According to ωB97M-V without VV10//ωB97X-D3(BJ), gaseous ZrCl4(AsH3) (name: (arsine)tetrachlorozirconium) has a μ of 4.08 D.
According to PBE0-D3(BJ), gaseous Ge(iPr)4 has an electric dipole moment of 0.00 D, an E_HOMO of -7.03 eV, a calculated E_LUMO − E_HOMO of 6.80 eV, a zero-point vibrational energy (ZPVE) of 985.5 kJ/mol, a standard entropy S° at 298 K of 577 J/(mol K) and a harmonic frequency of the mode with the highest IR intensity of 3026 cm^-1.
According to PBE0-D3(BJ), gaseous Sn(iBu)4 has an electric dipole moment of 0.16 D, an E_HOMO of -7.00 eV, a calculated E_LUMO − E_HOMO of 6.70 eV, a zero-point vibrational energy (ZPVE) of 1275.5 kJ/mol, a standard entropy S° at 298 K of 703 J/(mol K) and a harmonic frequency of the mode with the highest IR intensity of 3114 cm^-1.
According to scalar-relativistic r2SCAN, a two-atom system of uncharged Pd and Au in free space (most stable electronic state found, plus sign indicates excess positive charge on the Au side) has a dipole moment at a separation of 1.5 Å of -0.34 D, a dipole moment at a separation of 1.6 Å of -0.64 D, a dipole moment at a separation of 1.8 Å of -1.24 D, a dipole moment at a separation of 2 Å of -1.58 D, a dipole moment at a separation of 2.2 Å of -1.89 D and a dipole moment at a separation of 2.4 Å of -2.20 D.
According to ωB97M-V without VV10//ωB97X-D3(BJ), gaseous chd (name: 1,3-cyclohexadiene) has a μ of 0.49 D and an electronic contribution to the mean static polarizability of 10.6 Å³.
According to PBE0-D3(BJ), gaseous GeBr has an electric dipole moment of 1.57 D, an E_HOMO of -5.19 eV, a calculated E_LUMO − E_HOMO of 2.01 eV, a zero-point vibrational energy (ZPVE) of 1.8 kJ/mol, a standard entropy S° at 298 K of 257 J/(mol K) and a harmonic frequency of the mode with the highest IR intensity of 293 cm^-1.
At the PBE0-D3(BJ) level, gaseous InCl3(PH3) shows an electric dipole moment of 5.82 D, an E_HOMO of -8.77 eV, a calculated E_LUMO − E_HOMO of 6.83 eV, a zero-point vibrational energy (ZPVE) of 78.2 kJ/mol, a standard entropy S° at 298 K of 416 J/(mol K) and a harmonic frequency of the mode with the highest IR intensity of 372 cm^-1.
At the scalar-relativistic r2SCAN level, a two-atom system of uncharged Sc and Sb in free space (most stable electronic state found, plus sign indicates excess positive charge on the Sb side) shows a dipole moment at a separation of 1.2 Å of -5.14 D, a dipole moment at a separation of 1.3 Å of -2.38 D, a dipole moment at a separation of 1.4 Å of -2.40 D, a dipole moment at a separation of 1.5 Å of -2.19 D, a dipole moment at a separation of 1.6 Å of -0.83 D and a dipole moment at a separation of 1.8 Å of -2.75 D.
At the PBE0-D3(BJ) level, gaseous Ga(allyl) shows an electric dipole moment of 0.30 D, an E_HOMO of -6.05 eV, a calculated E_LUMO − E_HOMO of 4.65 eV, a zero-point vibrational energy (ZPVE) of 179.6 kJ/mol, a standard entropy S° at 298 K of 307 J/(mol K) and a harmonic frequency of the mode with the highest IR intensity of 844 cm^-1.
At the PBE0-D3(BJ) level, gaseous MnCp(CO)2(NCMe) (NCMe: acetonitrile) shows an electric dipole moment of 5.76 D, an E_HOMO of -5.52 eV, a calculated E_LUMO − E_HOMO of 4.95 eV, a zero-point vibrational energy (ZPVE) of 395.4 kJ/mol, a standard entropy S° at 298 K of 482 J/(mol K) and a harmonic frequency of the mode with the highest IR intensity of 2017 cm^-1.
At the scalar-relativistic r2SCAN level, an isolated pair of neutral K and Rh atoms (lowest electronic state found, positive if the Rh end is positive) shows a dipole moment at a separation of 0.25 Å of 0.88 D, a dipole moment at a separation of 0.3 Å of -0.05 D, a dipole moment at a separation of 0.35 Å of -1.88 D, a dipole moment at a separation of 0.4 Å of -1.90 D, a dipole moment at a separation of 0.45 Å of -4.07 D and a dipole moment at a separation of 0.5 Å of -4.03 D.
According to PBE0-D3(BJ), gaseous PbBr3 has an electric dipole moment of 2.05 D, an E_HOMO of -7.75 eV, a calculated E_LUMO − E_HOMO of 2.06 eV, a zero-point vibrational energy (ZPVE) of 4.4 kJ/mol, a standard entropy S° at 298 K of 389 J/(mol K) and a harmonic frequency of the mode with the highest IR intensity of 204 cm^-1.
At the ωB97M-V without VV10//ωB97X-D3(BJ) level, gaseous C2H5 (name: ethyl radical) shows a μ of 0.32 D.
According to ωB97X-D3(BJ), gaseous Hf(OSiH2OSiH2OH)(N(CH3)2)3 (remark: a species has a lower, rearranged form) has a dipole moment μ of 1.96 D.
At the scalar-relativistic r2SCAN level, a two-atom system of uncharged Mg and Ge in free space (most stable electronic state found, plus sign indicates excess positive charge on the Ge side) shows a dipole moment at a separation of 1.8 Å of -2.09 D, a dipole moment at a separation of 2 Å of -2.58 D, a dipole moment at a separation of 2.2 Å of -2.91 D and a dipole moment at a separation of 2.4 Å of -3.14 D.
At the ωB97M-V without VV10//ωB97X-D3(BJ) level, gaseous CFCl3 (name: trichlorofluoromethane) shows a μ of 0.47 D and an electronic contribution to the mean static polarizability of 8.53 Å³.
At the scalar-relativistic r2SCAN level, an isolated pair of neutral Cr and Os atoms (lowest electronic state found, positive if the Os end is positive) shows a dipole moment at a separation of 0.3 Å of 0.02 D, a dipole moment at a separation of 0.35 Å of 0.78 D, a dipole moment at a separation of 0.4 Å of -2.20 D, a dipole moment at a separation of 0.45 Å of 0.74 D, a dipole moment at a separation of 0.5 Å of -1.32 D and a dipole moment at a separation of 0.6 Å of -0.33 D.
At the ωB97X-D3(BJ) level, gaseous MoO(BCl2O)ClF2 shows a dipole moment μ of 0.43 D.
According to scalar-relativistic r2SCAN, an isolated pair of neutral F and Ti atoms (lowest electronic state found, positive if the Ti end is positive) has a dipole moment at a separation of 0.4 Å of 1.25 D, a dipole moment at a separation of 0.45 Å of 1.19 D, a dipole moment at a separation of 0.5 Å of 1.19 D, a dipole moment at a separation of 0.6 Å of 0.47 D, a dipole moment at a separation of 0.7 Å of -0.67 D and a dipole moment at a separation of 0.8 Å of -2.14 D.
According to ωB97M-V without VV10//ωB97X-D3(BJ), gaseous TiCl4(AsH3) (name: (arsine)tetrachlorotitanium) has a μ of 3.86 D.
At the ωB97M-V without VV10//ωB97X-D3(BJ) level, gaseous VCl3(SMe) (name: trichloro(methanethiolato)vanadium) shows a μ of 2.67 D.
At the PBE0-D3(BJ) level, gaseous WCl5(OMe) shows an electric dipole moment of 3.74 D, an E_HOMO of -8.74 eV, a calculated E_LUMO − E_HOMO of 3.97 eV, a zero-point vibrational energy (ZPVE) of 128.9 kJ/mol, a standard entropy S° at 298 K of 468 J/(mol K) and a harmonic frequency of the mode with the highest IR intensity of 369 cm^-1.
According to ωB97M-V without VV10//ωB97X-D3(BJ), gaseous SbEt (name: ethylantimony) has a μ of 0.93 D.
According to PBE0-D3(BJ), gaseous Al(N(CH3)2)2(CH3O) has a dipole moment μ of 0.92 D, an E_HOMO of -5.96 eV, a calculated frontier orbital energy gap of 5.62 eV, a zero-point vibrational energy (ZPVE) of 543.5 kJ/mol and a standard entropy S° at 298 K of 482 J/(mol K).